DFT results

- bare monoclinic HfO2(-111), F atom (in C4F5; bonded to C, and to Hf of the surface) of reacted hexafluorobutadiene (split into C4F5 (on Hf and O) and F (on Hf)), coverage 0.76 per nm²: r²SCAN+rVV10 (remark: other products may be lower) bond length F-C 1.41 Å, bond length F-Hf (to the surface) 2.39 Å, height above the adsorbate-free surface's top heavy atom 1.4 Å
- gaseous carbon tetrafluoride (CF4), F atom (bonded to C; one of 4 alike), isolated molecule: r²SCAN+rVV10 bond length F-C 1.32 Å
- AlN(0001), with NH2 on three in four of the top Al atoms and NH3 on the rest, F atom (in C5HF6O2, which has no bond to the surface; bonded to C; one of 6 alike) of reacted hexafluoroacetylacetone (enol) (split into C5HF6O2 (with no bond to the surface) and H (on N)), coverage 1.00 per nm²: r²SCAN+rVV10 (remark: the slab has an unscreened polarization field; other products may be lower) bond length F-C 1.34 Å, height above the adsorbate-free surface's top heavy atom 3.1 Å
- Si(110), with one H on each top Si atom, F atom (in CHF2; bonded to C; one of 2 alike) of reacted CF2 (turned into CHF2 (with H from the slab, on Si)), coverage 0.80 per nm²: r²SCAN+rVV10 (remark: other products may be lower) bond length F-C 1.38 Å, height above the adsorbate-free surface's top heavy atom 2.4 Å
- bare C54-TiSi2(001), F atom (bonded to C; one of 2 alike) of intact adsorbed CHF3, coverage 0.64 per nm²: r²SCAN+rVV10 (remark: the thin slab distorts; the surface is metastable, as it has a lower form) bond length F-C 1.32 Å, height above the adsorbate-free surface's top heavy atom 4.1 Å
- Ru(0001)-p(2×2)-O (θ = 1/4, hcp sites), F atom (in C4F5; bonded to C, and to Ru of the surface) of reacted hexafluorobutadiene (split into F (on Ru) and C4F5 (on O and Ru)), adsorbate coverage of 0.99 per nm²: r²SCAN+rVV10 (remark: other products may be lower) bond length F-C 1.45 Å, bond length F-Ru (to the surface) 2.26 Å, height above the adsorbate-free surface's top heavy atom 1.0 Å
- amorphous InGaZnO4 bearing 6.9 OH groups per square nanometer, F atom (in C5HF6O2; bonded to C; one of 6 alike) of reacted hexafluoroacetylacetone (enol) (split into C5HF6O2 (on Ga) and H (on O)), adsorbate coverage of 0.86 per nm²: r²SCAN+rVV10 (remark: one small patch, and a learned potential made the glass; the surface is metastable, as it has a lower form; other products may be lower) bond length F-C 1.34 Å, height above the adsorbate-free surface's top heavy atom 3.6 Å
- α-quartz SiO2 in P3221, C on O's site next to interstitial F, charge -1, C1 symmetry: RPBE at r²SCAN's lattice bond length F-C (at the defect) 1.464 Å
- bare RuAl(110), F atom (bonded to C; one of 6 alike) of intact adsorbed hexafluorobutadiene, coverage 1.00 per nm²: r²SCAN+rVV10 (remark: at best metastable, as a reacted form is lower) bond length F-C 1.36 Å, height above the adsorbate-free surface's top heavy atom 2.8 Å
- hydroxylated MgO(111), with 13.1 bridging OH per nm², F atom (in C2F3O2; bonded to C; accepting an H bond from O; one of 3 alike) of the adsorbed product of the step OH* + CF3COOH → O2CCF3* + H2O, coverage 1.09 per nm²: r²SCAN+rVV10 (remark: the product may have lower forms) bond length F-C 1.36 Å, hydrogen-bond length from H to its acceptor (accepted from O) 2.18 Å, height above the adsorbate-free surface's top heavy atom 2.5 Å
- bare NiSi(010), in the setting Pnma, whose b is the shortest axis, F atom (in CF2; bonded to C; one of 2 alike) of reacted CF3 (split into CF2 (on Si) and F (on Si)), coverage 0.89 per nm²: r²SCAN+rVV10 (remark: the thin slab distorts; the surface is metastable, as it has a lower form; other products may be lower) bond length F-C 1.35 Å, height above the adsorbate-free surface's top heavy atom 2.4 Å
- amorphous Si3N4 (NH2: 4.3 nm⁻², NH: 4.3 nm⁻²), F atom (in C5HF6O2, which has no bond to the surface; bonded to C; one of 6 alike) of reacted hexafluoroacetylacetone (enol) (split into C5HF6O2 (with no bond to the surface) and H (on N)), adsorbate coverage of 0.86 per nm²: r²SCAN+rVV10 (remark: one small patch, and a learned potential made the glass; the surface is metastable, as it has a lower form; other products may be lower) bond length F-C 1.34 Å, height above the adsorbate-free surface's top heavy atom 3.4 Å
- 4H-SiC in P63mc, interstitial F, 4H polytype, charge +1, Cs symmetry: HSE06 at r²SCAN's lattice bond length F-C (at the defect) 1.463 Å
- Si0.5Ge0.5(100)-(2×1):H with one H per dimer atom, F atom (in C2H2F3O2; bonded to C; one of 3 alike) of reacted CF3COOH (turned into C2H2F3O2 (with H from the slab, on Si)), adsorbate coverage of 0.82 per nm²: r²SCAN+rVV10 (remark: one random arrangement of the alloy; other products may be lower) bond length F-C 1.34 Å, height above the adsorbate-free surface's top heavy atom 3.8 Å
- amorphous Al2O3 bearing 7.2 OH groups per square nanometer, F atom (bonded to C; one of 2 alike) of intact adsorbed CF2, adsorbate coverage of 0.90 per nm²: r²SCAN+rVV10 (remark: one small patch, and a learned potential made the glass; the surface is metastable, as it has a lower form; at best metastable, as a reacted form is lower; a bond of the surface opens) bond length F-C 1.39 Å, height above the adsorbate-free surface's top heavy atom -0.1 Å
- bare (100) face of TiN, F atom (bonded to C, and to Ti of the surface; one of 2 alike) of intact adsorbed hexafluorobutadiene, adsorbate coverage of 0.86 per nm²: r²SCAN+rVV10 (remark: partly dissociated, with a bond stretched by over 18%; at best metastable, as a reacted form is lower) bond length F-C 1.56 Å, bond length F-Ti (to the surface) 2.19 Å, height above the adsorbate-free surface's top heavy atom 2.0 Å
- Ir(111), with a quarter layer of O in fcc hollows (2×2), F atom (bonded to C; one of 3 alike) of intact adsorbed CF3COOH, coverage 0.98 per nm²: r²SCAN+rVV10 (remark: at best metastable, as a reacted form is lower; a bond of the surface opens) bond length F-C 1.33 Å, height above the adsorbate-free surface's top heavy atom 3.3 Å
- clean CoSi2(111) with the surface stacking sequence Si/Co/Si, F atom (bonded to C; one of 2 alike) of intact adsorbed CF2, adsorbate coverage of 0.91 per nm²: r²SCAN+rVV10 (remark: at best metastable, as a reacted form is lower) bond length F-C 1.35 Å, height above the adsorbate-free surface's top heavy atom 2.1 Å